orthorhombic copper germanate by r²SCAN+rVV10 -> dE_g/dP -38.5 meV/GPa, calculated dE_g/d ln V 1.85 eV, calculated direct band gap deformation potential ∂Eg,dir/∂ln V 0.28 eV, volume scaling exponent of the magnetic moment -0.02, modulus of hydrostatic compression 48.1 GPa [experiment: bulk modulus 40 GPa]
CaV2O2F8 in C2/m by r²SCAN+rVV10 -> dE_g/dP -75.7 meV/GPa, calculated dE_g/d ln V 1.91 eV, calculated direct band gap deformation potential ∂Eg,dir/∂ln V 1.41 eV, modulus of hydrostatic compression 25.2 GPa
Ba3MgRu2O9 in P-3m1 by r2SCAN -> dE_g/dP -7.4 meV/GPa, calculated dE_g/d ln V 1.07 eV, calculated direct band gap deformation potential ∂Eg,dir/∂ln V 0.87 eV, volume scaling exponent of the magnetic moment 0.40, modulus of hydrostatic compression 144 GPa
sodium astatide in Fm-3m by r²SCAN+rVV10 -> dE_g/dP 108 meV/GPa, calculated dE_g/d ln V -1.85 eV, calculated direct band gap deformation potential ∂Eg,dir/∂ln V -1.85 eV, modulus of hydrostatic compression 17.1 GPa
SrIn2TiF8 in P2/m by r²SCAN+U+rVV10 -> dE_g/dP -127 meV/GPa, calculated dE_g/d ln V 3.56 eV, calculated direct band gap deformation potential ∂Eg,dir/∂ln V 2.58 eV, modulus of hydrostatic compression 28.1 GPa
Ba2ZrSe4 in I4/mmm by r²SCAN+rVV10 -> dE_g/dP -24.2 meV/GPa, calculated dE_g/d ln V 1.29 eV, calculated direct band gap deformation potential ∂Eg,dir/∂ln V 2.27 eV, modulus of hydrostatic compression 53.2 GPa
Cu5MnF12 in C2/m by r²SCAN+U -> dE_g/dP -26.8 meV/GPa, calculated dE_g/d ln V 2.55 eV, volume scaling exponent of the magnetic moment 0.16, modulus of hydrostatic compression 95.4 GPa
SrTi(BO3)2 in R-3 by r2SCAN -> dE_g/dP 25.6 meV/GPa, calculated dE_g/d ln V -2.76 eV, calculated direct band gap deformation potential ∂Eg,dir/∂ln V -2.37 eV, modulus of hydrostatic compression 108 GPa